As2 Mg2 O7 (P2_1) was studied in DFT-r2SCAN, where its E_f equals -2.05 eV/atom.